formula, space group, functional, magnetic moment [Bohr magnetons per atom]
Cs2 Pd3 Te4, #69, DFT (r2SCAN), 0.0
I1 La3 Mn2, #189, DFT (PBE), 0.9
F6 Na1 Sc1 Tl2, #225, r2SCAN0, 0.0
Cs1 H1 Pd1, #63, DFT (r2SCAN), 0.0